1. TiZrSr2O6 (I4/m, no. 87), (100)-oriented surface, t_film = 11.4 Å: GGA-PBE electron affinity χ 3.06 eV
2. β-V2Mn2O7, (010)-oriented surface, t_film = 12.8 Å: r²SCAN electron affinity χ 4.54 eV; vs experiment: V2Mn2O7 (phase not stated): electron affinity = 3.9 eV (intrinsically n-doped film, UPS and optical gap)
3. tetragonal GaAgS2, (110)-oriented surface, t_film = 8.2 Å: HSE06@PBE electron affinity χ 4.14 eV
4. GeS2 (P4_2/nmc, no. 137), nanosheet, 3-layer slab: HSE06@PBE electron affinity χ 4.05 eV
5. SrBaF2I2 (P2_1/m, no. 11), (010)-oriented surface, t_film = 4.6 Å: GGA-PBEsol electron affinity χ 1.87 eV
6. WSiC2 (R3m, no. 160), (11-20)-oriented surface, t_film = 6.2 Å: GGA-PBE electron affinity χ 4.58 eV
7. GeS, nanosheet: LDA electron affinity χ 3.64 eV
8. C, Si substituting for C in a sheet, 1 in 32: PBEsol+D3 (remark: doubtful) electron affinity χ 4.21 eV
9. Zn2MgS2Se (P3m1, no. 156), (11-20)-oriented surface, t_film = 5.9 Å: GGA-PBEsol electron affinity χ 3.43 eV
10. Al2Ga3As4Sb (R3m, no. 160), (11-20)-oriented surface, t_film = 6.1 Å: GGA-PBEsol electron affinity χ 4.94 eV
11. FeBr3 (R-3, no. 148), nanosheet, 2-layer slab: HSE06 electron affinity χ 5.39 eV
12. MgTiO3 (C2/m), (001) surface, 17.8 Å film: LDA electron affinity χ 6.34 eV
13. ordered SnS0.5Se0.5 (P2_1/m, no. 11), nanosheet, 1-layer-thick film: LAK electron affinity χ 2.99 eV
14. CaMnO3 (Pnma), (100) surface, 7.9 Å film: GGA-PBEsol (remark: not the ground state) electron affinity χ 5.26 eV
15. B3 MgO, (110)-oriented surface, t_film = 6.4 Å: r2SCAN+rVV10 electron affinity χ 2.36 eV; vs experiment: MgO (Fm-3m): electron affinity = 1 eV
16. Ge5SiC2 (P3m1), (11-20) surface, 3.6 Å film: GGA-PBE electron affinity χ 4.15 eV
17. HfBaCCl (R3m, no. 160), (11-20)-oriented surface, t_film = 7.1 Å: GGA-PBEsol electron affinity χ 1.80 eV
18. PbZn3Si2Cl18, nanosheet: LDA electron affinity χ 6.43 eV
19. ordered Mg0.5Zn0.5O (P4/mmm, no. 123), (110)-oriented surface, t_film = 8.6 Å: GGA-PBE electron affinity χ 3.38 eV
20. HfS2 (P63mc), sheet, 2 layers: GGA-PBE electron affinity χ 5.25 eV
21. stishovite (SiO2) (P4_2/mnm, no. 136), (001)-oriented surface, t_film = 12.1 Å: r²SCAN electron affinity χ 3.63 eV; vs experiment: SiO2 (amorphous): electron affinity = 0.9 eV (298 K)
22. SnGe3AsS2Cl (Pm, no. 6), nanosheet, 1-layer-thick film: LDA (remark: doubtful) electron affinity χ 4.43 eV
23. IrYC2 (Amm2, no. 38), (110)-oriented surface, t_film = 8.5 Å: optB88-vdW electron affinity χ 3.65 eV
24. GaIn3Se3S, nanosheet: SCAN (remark: doubtful) electron affinity χ 4.43 eV
25. AlGa2AsSb2 (P3m1, no. 156), (11-20)-oriented surface, t_film = 6.5 Å: vdW-DF-cx electron affinity χ 4.75 eV
26. ordered Mg0.5Zn0.5Te (R3m, no. 160), (11-20)-oriented surface, t_film = 11.0 Å: GGA-PBEsol electron affinity χ 3.54 eV
27. GaIn2Sc3N6 (C2/m, no. 12), (100)-oriented surface, t_film = 14.5 Å: HSE06 (remark: doubtful: the step to a band edge, which was taken from another method's bands, may not hold here) electron affinity χ 3.90 eV
28. tiemannite (HgSe), (110)-oriented surface, t_film = 4.3 Å: GGA-PBEsol electron affinity χ 4.20 eV
29. Sb4S3Te3, sheet: PBE+D3 (remark: doubtful) electron affinity χ 5.09 eV
30. LiO4I (I4_1/a, no. 88), nanosheet, 1-layer-thick film: PBEsol+D3(BJ) electron affinity χ 5.72 eV
31. CuLiHBr (R3m, no. 160), (11-20)-oriented surface, t_film = 7.5 Å: HSE03 electron affinity χ 2.36 eV
32. Li2HfN2 (P-3m1), (10-11) surface, 10.0 Å film: PBE0@PBE electron affinity χ 1.60 eV